W2FeB2 (P4/mbm) was studied in r²SCAN, where its magnetic polarization (J = μ_0M) from r2SCAN equals 0.00 T.
Within HSE06, Rb2HgF4 (Amm2, #38) is found to have a calculated lowest direct bandgap of 4.43 eV and a ρ of 5.42 g cm⁻³.
Within r2SCAN+rVV10, TlScAlF7 (P21, #4) is found to have a calculated Eg of 5.00 eV.
LaPt5 (P6/mmm) was studied in r²SCAN, where its bulk modulus B0 equals 195 GPa.
Within r²SCAN, CaMnIrO6 (P-31c, #163) is found to have a ρ of 5.79 g cm⁻³, an energy above the convex hull of competing phases of -5 meV/atom and a cohesive energy of 5.07 eV atom⁻¹.
NaTlMn2O8 (I-4, #82) was studied in r²SCAN, where its calculated Eg equals 1.20 eV.
Within r2SCAN+rVV10, Ni3TlPbS2 (R-3m, #166) is found to have a formation enthalpy of -0.37 eV atom⁻¹.
LiZr2N3 (R-3m) was studied in r²SCAN, where its volume equals 12.5 A^3/atom.
Cs2Cu3Zn3Se6 (R32, #155) was studied in r2SCAN+rVV10, where its volume equals 23.8 A^3/atom.
TlCuThSe3 (Cmcm, #63) was studied in PBE, where its ρ equals 7.18 g cm⁻³, its energy above the convex hull of competing phases equals -62 meV/atom and its cohesive energy equals 4.36 eV atom⁻¹.
Within r²SCAN, La5P2S3 (I4/mmm, #139) is found to have a calculated Eg of 0.00 eV.
Within evGW0, Sc(SO4)Br (C2/c, #15) is found to have a calculated Eg of 7.35 eV.